First-principles data

Calculations on Ca2Zn4AlSn3 (C222) with DFT (PBEsol) yield an energy of formation of -0.3 eV/atom.